Computed values

We ran HISS on H interstitial in amorphous Ga-Zn-O (Ga:Zn = 1:2) (realization no. 3 of the 156-atom cell, electron chemical potential at the CBM, atomic reference ½H2) (remark: a learned potential made the glass; not checked against measurements) and found that its formation energy of a hydroxyl with two nearby trapped electrons at the most stable site in charge state -1 is -0.02 eV.
When wurtzite ZnO with Zr on 4.17% of the cation sites and compensating vacancies on 4.17% of the cation sites (stress-free, one quasi-random Zn44Zr2O48 cell, single domain) is calculated with PBEsol (remark: the same calculation in r2SCAN+rVV10 missed its lab check; the gap is narrow, which makes responses unsure), the piezoelectric modulus d33 is 14.3 pm/V, the piezoelectric modulus d31 is -6.8 pm/V, the piezoelectric modulus d15 is -13.9 pm/V and the substrate-clamped piezoelectric response d33,f along c is 6.28 pm/V.
We ran RPBE on a vacant Nb site next to an O interstitial (Va(Nb)–O(i)) in niobium disilicide [P6_222, #180] (remark: not checked against measurements) and found that its formation energy relative to the most stable O site in the extreme Nb-rich limit, where a native defect has zero formation energy is 3.33 eV, its formation energy relative to the most stable O site in the extreme Si-rich limit, where a native defect has zero formation energy is 0.00 eV and its formation energy above that of the most favorable O site, for chemical potentials at the middle of their allowed range is 0.75 eV.
When an extra Au atom in amorphous Ru72B28 (relaxed from the largest voids, mean over sites) is calculated with RPBE on r²SCAN geometries (remark: not checked against measurements; a learned potential made the glass; some hops end in hardly any well), the solution energy at the saddle point of the lowest-barrier hop, relative to bulk Au is 4.07 eV.